Simulation summary

Compound & Symmetry & Case & Method & Remark & Result \\
\hline
amorphous InGaZnO4 of low density (4.75 g/cm³) & - & In atom (neighbours O at 2.07, 2.16, 2.20, 2.27, 2.27 and 2.31 Å; nearest metal Ga at 2.99 Å), defect-free, quenched sample 5 & HSE06 ΔSCF on r2SCAN geometries & not checked against measurements; a learned potential made the glass & ΔE$_B$(In 3d) with respect to the pristine-film In average -0.17 eV \\
organosilica glass (SiCOH) with Si:CH3 = 3:2 (model composition Si$_{27}$C$_{18}$O$_{45}$H$_{54}$) & - & reaction Si-CH3 + HF → Si-F + CH4 of one molecule with one Si-CH3 bond, at the bond with the lowest-energy activated complex found & r2SCAN+rVV10 & barely checked against measurements; the glass is a bond-switching model; probably about 0.2 eV too low, to judge by coupled cluster on molecules & energy barrier relative to the most stable pre-reaction complex at the bond 1.71 eV \\
gaseous MoCl(PMe3)⁻ & - & anion of: chloro(trimethylphosphine)molybdenum & ωB97M-V//ωB97X-D3(BJ) & - & GS spin multiplicity 5 \\
α-Al2O3 & R-3c & vacancy of Al next to a vacancy of O, in its lowest form at each charge & DD-r2SCAN & the supercell may bias an open shell's anisotropy; not checked against measurements & sensitivity of the defect formation energy to biaxial tensile strain in the (001) plane, charge state +1, electron chemical potential at the VBM -32 meV/%; rate of change of the formation energy with uniaxial-stress tensile strain along [100], q = +1, Fermi energy at the valence band edge, lowest value over orientations -42 meV/%; max ∂E$_{form}$/∂ε for [100] uniaxial stress, tension positive, maximum taken over orientations, charge state q = +1, ε$_F$ = VBM 17 meV/% \\
a free-standing (111) film of 5 cation layers cut from rhombohedral (R3) HfO2 & - & indexed on a 5.1 × 5.1 × 5.1 Å cell, at +1.5% biaxial strain, bare, faces named by its polarization as cut & r2SCAN+rVV10 & not checked against measurements & bulk energy change from the unstrained monoclinic (P21/c) phase to the parent crystal at the slab's strain 206.3 meV per cation \\
chain-C6 adsorbed on Si-terminated PtSi(011) (axes b < a < c) & - & chain-C6: a chain of bare carbon atoms & rev-vdW-DF2 & - & shortest C–Si bond length between adsorbate and surface 1.80 Å; longest intra-adsorbate C-C bond length 1.33 Å \\
amorphous In-Ga-Zn-O (In:Ga:Zn = 3:1:1) & - & O atom (bonded to 3 In; 3.39 Å from the defect) at an O vacancy (charge +2; the missing O was bonded to 3 In; nearest metals In at 2.1 Å, In at 2.2 Å, In at 2.3 Å, In at 3.2 Å and In at 3.3 Å) & LAK on r2SCAN geometries & such values missed their lab check; a learned potential made the glass & ¹⁷O quadrupole coupling constant (C_Q) 5.43 MHz \\
CaAu$_4$Cd$_2$ & I4/mmm & cell and coordinates from the r²SCAN meta-GGA & r2SCAN with spin–orbit coupling + Boltzmann transport with a constant relaxation time & the same calculation in r2SCAN missed its lab check on Hall coefficients for a constant mean free path; a component's sign depends on the scattering that is assumed & normal Hall coefficient at 295 K (low field along a, negative for n-type conduction) 2.12 ×10⁻¹⁰ m³/C; low-field ordinary Hall coefficient R$_H$ at 295 K for B ∥ c 4.35 ×10⁻¹⁰ m³/C; ordinary R$_H$ at 295 K (low-field limit, directional average, negative if electron-like) 2.86 ×10⁻¹⁰ m³/C \\
α-cristobalite SiO2(101) with 4.9 NH2 per nm² & - & band of the symmetric C-H stretch of CH3 bonded to Si (3 modes per cell) at the reacting site after the step N-H* + SiMe3(NMe2) → N-SiMe3* + HNMe2, 1.6 nm² cell & r2SCAN+rVV10 & not checked against measurements; one of several forms of this termination; the product may have lower forms & infrared intensity per cell for polarization perpendicular to the surface 7.1 km/mol \\
Si(111) surface with each topmost Si atom bonded to one H atom & - & etch step (*Si)3Si(NH2) + HCl(g) → (*Si)2SiCl(NH2) + *SiH (HCl breaking the Si-Si back bond), lateral cell size: 1.15 nm² & HSE06-D3(BJ)//r2SCAN+rVV10 with a CCSD(T) cluster correction & r2SCAN+rVV10 missed its lab check on barriers; a lower path may exist & E$_a$ (from the adsorbed state) 1.84 eV; ΔE‡ measured from the separated reactants 1.60 eV; energy barrier for the reverse reaction 1.52 eV \\
bare Ru(0001) surface & - & (cyclopentadienyl)tris(dimethylamido)hafnium adsorbed on a full inhibitor layer of 2,2,6,6-tetramethyl-3,5-heptanedione (enol) (bound by Hthd → C11H19O2* + ½ H2; 1.9 per nm²), less one molecule per cell,, 1.57 nm² periodic slab, gas held at 10 Pa & transition-state theory on r2SCAN+rVV10 & not checked against measurements; with estimated vibrations & log10 θ$_{eq}$ of the intact molecule at 250 °C, neglecting reactions 0.0 \\
single Ni atom on suspended graphene with a one-ring pore (six C atoms removed) and N substituted at its 6 rim sites & - & in its adsorbed configuration & r2SCAN+rVV10 & - & Q$_B$(Ni) 0.82 e; shortest Ni–N interatomic distance 1.96 Å \\